First-principles data

| crystal | case | method | remark | result |
|---|---|---|---|---|
| initially bare wurtzite ZnO(10-10), after replacing 3.0 O per nm² by 2 F each | reaction O(surface) + F2(g) → 2 F(surface) + 1/2 O2(g), 1.34 nm² cell | rev-vdW-DF2//r2SCAN+rVV10 | not checked against measurements | mean ΔE_rxn from zero up to this coverage -4.46 eV |
| copper (110) surface, bare before adsorption, with 2.8 × 10¹⁴ O atoms/cm² adsorbed | reaction 1/2 O2(g) → O(surface), 0.72 nm² slab cell | r2SCAN+rVV10 | this method missed its lab check; a rebuilt layer, which a real surface needn't reach | mean ΔE_rxn from zero up to this coverage -2.03 eV; mean ΔE_rxn from 1.4 nm⁻² up to this coverage -2.22 eV |
| m-ZrO2(-111), clean before modification, with 1.5 O nm⁻² converted to 2 F each | reaction O(surface) + 2 HF(g) → 2 F(surface) + H2O(g), 1.33 nm² slab cell | rev-vdW-DF2//r2SCAN+rVV10 | not checked against measurements | mean ΔE_rxn from zero up to this coverage -2.29 eV; mean ΔE_rxn from 0.8 nm⁻² up to this coverage -2.22 eV |
| GaAs(110) slab, initially bare, with Cl surface coverage of 11.8 atoms per square nanometre | reaction HCl(g) → Cl(surface) + 1/2 H2(g), 1.35 nm² slab cell | RPBE//r2SCAN+rVV10 | r2SCAN+rVV10 missed its lab check on metals; a rebuilt layer, which a real surface needn't reach | mean ΔE_rxn from zero up to this coverage -0.34 eV |
| AlN(0001), with NH2 on three in four of the top Al atoms and NH3 on the rest, after replacing 1.0 NH2 per nm² by Br | reaction NH2(surface) + 1/2 Br2(g) → Br(surface) + 1/2 N2(g) + H2(g), 1.00 nm² cell | r2SCAN+rVV10 | not checked against measurements; the polar slab has an unscreened field | mean ΔE_rxn from zero up to this coverage -0.46 eV |
| initially bare amorphous InGaZnO4, after replacing 7.7 O per nm² by 2 Cl each | reaction O(surface) + 2 HCl(g) → 2 Cl(surface) + H2O(g), 1.16 nm² cell | RPBE//r2SCAN+rVV10 | not checked against measurements; a rebuilt layer, which a real surface needn't reach; one patch of a glass that a learned potential made | mean ΔE_rxn from zero up to this coverage -1.38 eV; mean ΔE_rxn from 6.0 nm⁻² up to this coverage -0.93 eV |
| TiN(111), with a full layer of O in the places of the next N, after adsorbing 9.7 Cl per nm² | reaction 1/2 Cl2(g) → Cl(surface), 0.93 nm² slab cell | r2SCAN+rVV10 | not checked against measurements; a rebuilt layer, which a real surface needn't reach | mean ΔE_rxn from zero up to this coverage -1.57 eV; mean ΔE_rxn from 6.5 nm⁻² up to this coverage -1.30 eV |
| F-covered Ge(100) at 15.6 F atoms/nm², starting from the clean p(2×2) buckled-dimer surface | reaction 1/2 F2(g) → F(surface), 1.28 nm² slab cell | r2SCAN+rVV10 | this method missed its lab check on metals; a rebuilt layer, which a real surface needn't reach | mean ΔE_rxn from zero up to this coverage -3.54 eV; mean ΔE_rxn from 12.5 nm⁻² up to this coverage -3.27 eV |
| aluminum (111) surface, bare before adsorption, with 14.5 × 10¹⁴ S atoms/cm² adsorbed | reaction H2S(g) → S(surface) + H2(g), 0.83 nm² slab cell | RPBE//r2SCAN+rVV10 | r2SCAN+rVV10 missed its lab check; a rebuilt layer, which a real surface needn't reach | mean ΔE_rxn from zero up to this coverage -1.32 eV |
| initially bare NiSi(010) surface (Pnma, shortest axis b) at an adsorbed F coverage of 3.5 nm⁻² | reaction HF(g) → F(surface) + 1/2 H2(g), 1.13 nm² slab cell | r2SCAN+rVV10 | not checked against measurements; the starting surface has a lower form | mean ΔE_rxn from zero up to this coverage -1.85 eV |
| Cl-covered Si(100) at 6.8 Cl atoms/nm², starting from the clean p(2×2) buckled-dimer surface | reaction HCl(g) → Cl(surface) + 1/2 H2(g), 1.18 nm² slab cell | HSE06//r2SCAN+rVV10 | r2SCAN+rVV10 missed its lab check on metals | mean ΔE_rxn from zero up to this coverage -1.69 eV |
| RuAl(110) slab, initially bare, with Cl surface coverage of 8.0 atoms per square nanometre | reaction 1/2 Cl2(g) → Cl(surface), 1.00 nm² slab cell | r2SCAN+rVV10 | this method missed its lab check; r2SCAN+rVV10's magnetism here may be an artefact | mean ΔE_rxn from zero up to this coverage -2.49 eV; mean ΔE_rxn from 4.0 nm⁻² up to this coverage -2.41 eV |
| (100)-(2×1) Si0.5Ge0.5 with a single Cl on each dimer atom, after trading 4.9 Cl per nm² for F | reaction Cl(surface) + HF(g) → F(surface) + HCl(g), 1.23 nm² slab cell | rev-vdW-DF2//r2SCAN+rVV10 | r2SCAN+rVV10 missed its lab check on metals; a rebuilt layer, which a real surface needn't reach; one random arrangement of the alloy | mean ΔE_rxn from zero up to this coverage -0.13 eV; mean ΔE_rxn from 3.3 nm⁻² up to this coverage -0.13 eV |
| rearranged form of bare monoclinic HfO2(001), after replacing 0.9 O per nm² by S | reaction O(surface) + 1/2 S2(g) → S(surface) + 1/2 O2(g), 1.05 nm² slab cell | r2SCAN+rVV10 | not checked against measurements | mean ΔE_rxn from zero up to this coverage 1.30 eV |
| NiAl(110) slab, initially bare, with O surface coverage of 17.3 atoms per square nanometre | reaction H2O(g) → O(surface) + H2(g), 0.92 nm² slab cell | r2SCAN+rVV10 | this method missed its lab check; a rebuilt layer, which a real surface needn't reach; r2SCAN+rVV10's magnetism here may be an artefact | mean ΔE_rxn from zero up to this coverage -1.69 eV |
| iridium (111) surface, bare before adsorption, with 11.8 × 10¹⁴ I atoms/cm² adsorbed | reaction 1/2 I2(g) → I(surface), 0.76 nm² slab cell | rev-vdW-DF2//r2SCAN+rVV10 | r2SCAN+rVV10 missed its lab check; a rebuilt layer, which a real surface needn't reach | mean ΔE_rxn from zero up to this coverage -0.92 eV; mean ΔE_rxn from 7.9 nm⁻² up to this coverage -0.16 eV |
| rearranged form of amorphous SiO2 with F, after replacing 0.7 O per nm² by 2 F each | reaction O(surface) + F2(g) → 2 F(surface) + 1/2 O2(g), 1.45 nm² cell | HSE06//r2SCAN+rVV10 | not checked against measurements; one patch of a glass that a learned potential made | mean ΔE_rxn from zero up to this coverage -4.44 eV |
| initially clean β-Si3N4(10-10) with 0.8 N/nm² replaced by F (3 F per N) | reaction N(surface) + 3 HF(g) → 3 F(surface) + NH3(g), 1.32 nm² slab cell | HSE06//r2SCAN+rVV10 | not checked against measurements; a rebuilt layer, which a real surface needn't reach | mean ΔE_rxn from zero up to this coverage -8.73 eV |
| hydroxylated bixbyite In2O3(111), with 3.4 bridging OH per nm², after replacing 1.1 OH per nm² by F | reaction OH(surface) + HF(g) → F(surface) + H2O(g), 1.78 nm² slab cell | RPBE//r2SCAN+rVV10 | not checked against measurements | mean ΔE_rxn from zero up to this coverage -0.48 eV; mean ΔE_rxn from 0.6 nm⁻² up to this coverage -0.47 eV |
| Ru(0001)-(2×2)-O (0.25 ML, hcp sites) after adsorption of 15.9 F/nm² | reaction HF(g) → F(surface) + 1/2 H2(g), 1.01 nm² slab cell | r2SCAN+rVV10 | this method missed its lab check; a rebuilt layer, which a real surface needn't reach | mean ΔE_rxn from zero up to this coverage 0.20 eV |
| initially bare diamond(100), with symmetric dimers (2×1), after adsorbing 15.8 F per nm² | reaction HF(g) → F(surface) + 1/2 H2(g), 1.01 nm² cell | RPBE//r2SCAN+rVV10 | r2SCAN+rVV10 missed its lab check on metals; r2SCAN+rVV10's magnetism here may be an artefact | mean ΔE_rxn from zero up to this coverage -0.54 eV |
| rearranged form of hydroxylated hexagonal La2O3(0001), with OH, after replacing 0.8 OH per nm² by Br | reaction OH(surface) + 1/2 Br2(g) → Br(surface) + 1/2 O2(g) + 1/2 H2(g), 1.20 nm² cell | rev-vdW-DF2//r2SCAN+rVV10 | not checked against measurements | mean ΔE_rxn from zero up to this coverage 0.50 eV |
| initially clean a-Al2O3 after O → 2 F exchange at 0.9 O sites per nm² | reaction O(surface) + 2 HF(g) → 2 F(surface) + H2O(g), 1.11 nm² slab cell | rev-vdW-DF2//r2SCAN+rVV10 | not checked against measurements; a rebuilt layer, which a real surface needn't reach; one patch of a glass that a learned potential made; the slab may be too thin | mean ΔE_rxn from zero up to this coverage -2.90 eV |
| initially bare GaN(10-10), after replacing 3.0 N per nm² by 3 Cl each | reaction N(surface) + 3/2 Cl2(g) → 3 Cl(surface) + 1/2 N2(g), 0.99 nm² cell | RPBE//r2SCAN+rVV10 | not checked against measurements; a rebuilt layer, which a real surface needn't reach | mean ΔE_rxn from zero up to this coverage -4.66 eV |